DFT results

ZnHgSeTe [P3m1] was studied in PET-OMat-S (machine-learned potential), where its elastic modulus C44 equals 14.39 GPa, its Hill-averaged Poisson ratio equals 0.330, its longitudinal wave velocity of the polycrystalline aggregate equals 3.076 km s⁻¹, its S-wave velocity of the polycrystalline material equals 1.551 km s⁻¹ and its Debye characteristic temperature from elastic data equals 166.3 K. Within MACE-MPA-0+D3(BJ) (machine-learned potential), As8GeSi3Zn4 [P-4, No. 81] is found to have an elastic modulus C44 of 42.89 GPa, a Hill-averaged Poisson ratio of 0.327, a longitudinal wave velocity of the polycrystalline aggregate of 4.895 km s⁻¹, a S-wave velocity of the polycrystalline material of 2.485 km s⁻¹ and a Debye characteristic temperature from elastic data of 296.9 K. Within PET-OMAD-S+D3(BJ) (machine-learned potential), wurtzite InP [P63mc, No. 186] is found to have an elastic modulus C44 of 26.39 GPa, a Hill-averaged Poisson ratio of 0.311, an empirically estimated Vickers hardness of 4.563 GPa, a longitudinal wave velocity of the polycrystalline aggregate of 4.736 km s⁻¹, a S-wave velocity of the polycrystalline material of 2.482 km s⁻¹ and a Debye characteristic temperature from elastic data of 283.9 K. Measurements on InP (F-43m) find a Poisson's ratio of 0.36, a longitudinal speed of sound of 5.13 km/s and a Debye temperature of 420 K. Measurements on InP (zincblende, F-43m) find a Knoop hardness of 535 kgf/mm² (300 K) and a transverse speed of sound of 3.103 km/s (300 K, one of two shear modes). AsGa4P2Sb [R3m, No. 160] was studied in GFN1-xTB (tight binding), where its elastic modulus C44 equals 18.17 GPa, its Hill-averaged Poisson ratio equals 0.406, its empirically estimated Vickers hardness equals 1.861 GPa, its longitudinal wave velocity of the polycrystalline aggregate equals 4.130 km s⁻¹, its S-wave velocity of the polycrystalline material equals 1.640 km s⁻¹ and its Debye characteristic temperature from elastic data equals 190.9 K. H4NiPtRb4 [P4/mmm, No. 123] was studied in MACE-MPA-0 (machine-learned potential), where its elastic modulus C44 equals 3.67 GPa, its Hill-averaged Poisson ratio equals 0.307, its longitudinal wave velocity of the polycrystalline aggregate equals 2.309 km s⁻¹, its S-wave velocity of the polycrystalline material equals 1.220 km s⁻¹ and its Debye characteristic temperature from elastic data equals 141.0 K. Within MACE-MPA-0+D3(BJ) (machine-learned potential), AgCs3O [P63/mmc, No. 194] is found to have an elastic modulus C44 of 8.37 GPa, a Hill-averaged Poisson ratio of 0.197, a longitudinal wave velocity of the polycrystalline aggregate of 2.294 km s⁻¹, a S-wave velocity of the polycrystalline material of 1.408 km s⁻¹ and a Debye characteristic temperature from elastic data of 137.8 K. Within MACE-MPA-0 (machine-learned potential), CrTe2Ti [P-3m1, No. 164] (remark: doubtful: it relaxed to a cell whose proportions differ from the given one's by over 8%) is found to have an elastic modulus C44 of 55.43 GPa, a Hill-averaged Poisson ratio of 0.333, a longitudinal wave velocity of the polycrystalline aggregate of 3.919 km s⁻¹, a S-wave velocity of the polycrystalline material of 1.961 km s⁻¹ and a Debye characteristic temperature from elastic data of 231.2 K. Ge3N8Si3 [R3, No. 146] was studied in SevenNet-0 (machine-learned potential), where its elastic modulus C44 equals 100.3 GPa, its Hill-averaged Poisson ratio equals 0.279, its empirically estimated Vickers hardness equals 17.22 GPa, its longitudinal wave velocity of the polycrystalline aggregate equals 8.966 km s⁻¹, its S-wave velocity of the polycrystalline material equals 4.964 km s⁻¹ and its Debye characteristic temperature from elastic data equals 749.2 K. Within DFT (PBEsol), BiNa6P [P-6m2, No. 187] (remark: doubtful) is found to have an elastic modulus C44 of 8.33 GPa, a Hill-averaged Poisson ratio of 0.303, a longitudinal wave velocity of the polycrystalline aggregate of 3.449 km s⁻¹, a S-wave velocity of the polycrystalline material of 1.835 km s⁻¹ and a Debye characteristic temperature from elastic data of 204.1 K. As2In4PSb [R3m, No. 160] was studied in PET-OMat-S (machine-learned potential), where its elastic modulus C44 equals 20.19 GPa, its Hill-averaged Poisson ratio equals 0.288, its empirically estimated Vickers hardness equals 3.376 GPa, its longitudinal wave velocity of the polycrystalline aggregate equals 3.806 km s⁻¹, its S-wave velocity of the polycrystalline material equals 2.076 km s⁻¹ and its Debye characteristic temperature from elastic data equals 220.7 K. Within DFT (LDA), GeSSe [P3m1, No. 156] is found to have an elastic modulus C44 of 11.78 GPa. InTe [P63/mmc, No. 194] was studied in PET-OMAD-S+D3(BJ) (machine-learned potential), where its elastic modulus C44 equals 11.17 GPa and its Hill-averaged Poisson ratio equals 0.294. Within PET-OMAD-S (machine-learned potential), C6HfTa4W [P3m1, No. 156] is found to have an elastic modulus C44 of 209.9 GPa. Within MACE-MPA-0 (machine-learned potential), Mg2HgZnO4 [P4/mmm] is found to have an elastic modulus C44 of 65.02 GPa, a Hill-averaged Poisson ratio of 0.344, a longitudinal wave velocity of the polycrystalline aggregate of 5.403 km s⁻¹, a S-wave velocity of the polycrystalline material of 2.635 km s⁻¹ and a Debye characteristic temperature from elastic data of 390.2 K. CHfNTi [P4/mmm, No. 123] was studied in PET-MAD-S 1.6 (machine-learned potential), where its elastic modulus C44 equals 144.6 GPa. Within MACE-MPA-0 (machine-learned potential), Ge4SiSn [P3m1, No. 156] is found to have an elastic modulus C44 of 28.44 GPa, a Hill-averaged Poisson ratio of 0.294, an empirically estimated Vickers hardness of 4.840 GPa, a longitudinal wave velocity of the polycrystalline aggregate of 4.740 km s⁻¹, a S-wave velocity of the polycrystalline material of 2.558 km s⁻¹ and a Debye characteristic temperature from elastic data of 291.9 K.